Calculated properties

Al (space group Fm-3m), interstitial Ar, most stable site, Ar takes a site of Al and pushes that atom out, Ar next to 15 Al, host Al displaced off the lattice sites, Ar taken from Ar gas by PBEsol on rescaled r2SCAN geometries (remark: not checked against measurements; the small cell strains the interstitial, raising its energy) → solution energy E_sol excluding zero-point energy 7.28 eV, heat of solution with the ZPE correction calculated in r2SCAN 7.31 eV
(111)-oriented bixbyite-phase Y2O3 with HBr adsorbed on its previously bare surface at an areal density of 4.6 nm⁻², removal of one surface atom as YBr3(g), surface area of 1.94 nm² per cell by RPBE//r2SCAN+rVV10 (remark: not checked against measurements; a rebuilt layer, which a real surface needn't reach; an upper bound) → minimum removal energy over the sites sampled, any ligands coming from the surface 3.72 eV
reaction Cu(P(CH3)3)(acac)* → Cu(P(CH3)3)* + acac* on Al-terminated θ-CuAl2(001) precovered with 21.9 Cu per nm², 1.83 nm² cell, acac: acetylacetonate by RPBE//rev-vdW-DF2 (remark: the surface itself rearranges; a bond is so stretched that an adsorbate may be little more than its pieces; the layer rearranges into a lower form than its reference; an adsorbed state may be short-lived; it may split as it lands; the saddle has no imaginary mode on a rigid slab; counts from the reactant's rearranged layer; the layer is metastable) → E_a from the adsorbed reactant 0.42 eV
Ge(100)-(2×1):I with one I on each dimer atom, etch step (*Ge)2(*GeI)GeI + HF(g) → (*Ge)2GeIF + *GeHI (HF breaking the Ge-Ge dimer bond), surface area of 1.28 nm² per cell by HSE06-D3(BJ)//r2SCAN+rVV10 (remark: r2SCAN+rVV10 missed its lab check on barriers; a lower path may exist) → energy barrier from the adsorbed state 2.38 eV, transition-state energy vs. reactants at infinite separation 2.16 eV, reverse activation energy 1.22 eV
HZO (space group Pc, No. 7), Sr_Hf–Si_Hf, polar orthorhombic phase, Hf and Zr in alternate (001) planes, charge -2, C1 symmetry, atom: the defect's Si, with 4 O as neighbours by r²SCAN → single-atom spring constant k_max along the stiffest direction with all other atoms clamped 40.3 eV/Å², middle eigenvalue of the on-site force-constant matrix with all other atoms held fixed 34.1 eV/Å², minimum principal value of the onsite force-constant tensor Φ_ii (all other atoms clamped) 29.0 eV/Å²
Si(111), with one H on each top Si atom, etch step (*Si)2SiBr2 + HBr(g) → (*Si)SiBr3 + *SiH (HBr breaking the Si-Si back bond; once the site has reacted with 1 HBr), 1.15 nm² cell by HSE06-D3(BJ)//r2SCAN+rVV10 (remark: not checked against measurements; other bonds change too) → ΔE_rxn from isolated reactants to product 1.31 eV
F-43m ZnTe containing 5.6×10²⁰ cm⁻³ of Br_Te defects (3.12% of Te sites), periodically arranged neutral impurities, cell dimensions from r2SCAN+rVV10 for the undoped crystal, no spin-orbit interaction by TASK on r2SCAN geometries (remark: the same calculation in HSE06 missed its lab check) → computed Δ(E_C − E_V) on doping for the host-like band edges -0.170 eV
hydroxylated α-Al2O3(0001) termination with 15.3 μ-OH/nm², surface O atom (bonded to 2 Al, and to Zn of the adsorbate; level with the adsorbate-free surface's top heavy atom; one of 2 alike) beside the adsorbed product of the step O-H* + O-ZnEt* → (O)2Zn* + C2H6 (earlier: ZnEt2 binds at O-H and loses Et as C2H6), 0.73 nm⁻² coverage by r2SCAN ΔSCF on r2SCAN+rVV10 geometries (remark: its lab check passed, but had no case like this; the product may have lower forms) → O 1s BE (vs. E_vac of the adsorbate-free surface, one-point calibration to experiment) 533.74 eV, O 1s core-level shift with respect to the substrate line -0.50 eV, initial-state term of ΔE_B(O 1s) relative to the substrate line -0.66 eV, final-state relaxation term in BE(O 1s) − BE(substrate O 1s) 0.16 eV